{"formula": "PdCo3V3TiSi4", "sg": "Pm", "xc": "SevenNet-l3i5 (machine-learned potential)", "S-wave velocity of the polycrystalline material [km/s]": 3.114, "θ_D^el [K]": 444.8}